Q: What does SevenNet-l3i5 (machine-learned potential) give for YTiO3 in R3c?
A: The heat of formation is -3.17 eV atom⁻¹.

Task: estimate the MACE-MPA-0 (machine-learned potential) result for monoclinic Ta3Se3S in Cm (remark: doubtful: the cell and its end members may not have kept one structure).
Answer: alloy formation enthalpy from the C2/m parent compounds Ta3S4 and Ta3Se4 31.70 meV per atom

As measured, LiI (Fm-3m) has an electron affinity of 1.4 eV.
Q: What does r2SCAN+D3(BJ) give for the (110) surface of NaCl-type LiI (12.8 Å thick film)?
A: The EA is 1.74 eV.

Q: What does GGA-PBE give for the (11-20) surface of trigonal GaAlBAs3 in P3m1 (5.8 Å thick film)?
A: The specific surface energy is 0.44 J/m².

Q: What does GGA-PBE give for a 2D sheet of Hf3GeSe6S2?
A: The average distance from each atom to its closest neighbor is 2.604 Å, the thickness t measured between outermost atomic centres is 3.154 Å, the a is 7.438 Å, the average distance between Ge and its 6 nearest neighbours is 2.637 Å and the average distance between Hf and its 6 nearest neighbours is 2.638 Å.

Task: estimate the GGA-PBE result for the (100) surface of orthorhombic ordered Ta0.5Nb0.5P in Imm2 (9.9 Å thick film) (remark: doubtful: it includes the strain energy of another functional's geometry).
Answer: specific surface energy 2.75 J/m²

Q: What does PET-OMat-S (machine-learned potential) give for Ge2ScSb3Se4Te4 in C222?
A: The heat of formation is -0.28 eV atom⁻¹.

Q: What does GGA-PBEsol give for the (001) surface of TiGeSi in C2/c (8.7 Å film) (remark: doubtful: it includes the strain energy of another functional's geometry)?
A: The specific surface energy is 1.95 J/m².

Task: estimate the GGA-PBEsol result for the V_Mo^0 defect (next to 3 S and 3 Te) in a sheet of ordered MoSe0.25S0.75Te (relative to the pure elements, supercell of 36 atoms).
Answer: defect formation enthalpy ΔHf 4.95 eV

Q: What does GGA-PBE give for monoclinic Sc5InN6 in C2/m?
A: The average distance between Sc and its 6 nearest neighbours is 2.261 Å.

Q: What does r²SCAN give for the Ga_Ge defect in melilite-type Ba2ZnGe2O7 (1 of 4 replaced)?
A: The net spin magnetisation per cell is 1 μ_B and the maximum site-projected spin moment is 0.189 μ_B.

Task: estimate the MACE-MPA-0 (machine-learned potential) result for monoclinic Hf3Ti3O in Cm.
Answer: polycrystalline shear modulus in the Voigt-Reuss-Hill approximation 43.06 GPa and E_Hill 116.5 GPa

Task: estimate the DFT-LDA result for the (10-10) surface of MnFeTe2 in P-3m1 (3.5 Å film) (remark: doubtful: it includes the strain energy of another functional's geometry).
Answer: specific surface energy 0.93 J/m²

Task: estimate the SCAN result for the Li_i^0 defect in tetragonal ordered Sn0.25Ge0.75 in P-4m2 (cell size N_atoms = 32).
Answer: D(E) averaged from about 0.4 eV below to about 0.4 eV above EF 0.119 states/eV per atom

Task: estimate the GGA-PBEsol result for the (10-10) surface of hexagonal RhCo in P6_3/mmc (6.8 Å thick film).
Answer: specific surface energy 2.32 J/m²

Q: What does rev-vdW-DF2 give for PtMoSe3Te in P3m1?
A: The D(E) averaged from about 0.4 eV below to about 0.4 eV above EF is 0.475 states/eV per atom.